1. InAlTeO<sub>6</sub> (P312): r²SCAN crystallographic density D<sub>x</sub> 6.10 g/cm^3, crystal binding energy relative to isolated atoms 4.78 eV per atom
2. Np<sub>2</sub>Pt<sub>3</sub>Si<sub>4</sub> (P2<sub>1</sub>/c): r²SCAN crystallographic density D<sub>x</sub> 12.14 g/cm^3, signed distance to the hull of all other phases (positive above) 233 meV atom⁻¹, crystal binding energy relative to isolated atoms 5.71 eV per atom, N(E<sub>F</sub>) 0.40 per eV per atom